Computed values

r2SCAN+rVV10 gives ZnPSe3 (R-3) an enthalpy of formation of -0.38 eV atom⁻¹. r2SCAN+SOC gives Mo3ZrGe2 (I4mm) (in the ZrTi3Ge2 lattice) a density of states within about 0.2 eV of the Fermi energy of 0.842 states/eV per atom. optB88-vdW gives Ge7STe6 (R-3m) (remark: doubtful: it includes the strain energy of another functional's geometry) an enthalpy of formation of -0.11 eV atom⁻¹. r2SCAN meta-GGA predicts that NaBrF2 (P6_3/mmc) (under 12 GPa pressure) has a cell parameter a of 3.395 Å, a lattice constant c of 11.53 Å, a calculated density of 4.065 g/cc, a mean nearest-neighbour distance of 2.005 Å, a shortest center-to-vertex distance in the F coordination polyhedron of 1.950 Å and a maximum distance from F to its first-shell neighbors of 1.950 Å.